Calculated properties

crystal; symmetry; system; functional; remark; energy relative to the Pm order with 39% unlike pairs [meV/atom]
In3GaTeSe3; Pm; Pm configuration, 28% heteroatomic pairs; DFT (LDA); doubtful: it includes the strain energy of another functional's geometry; -0.693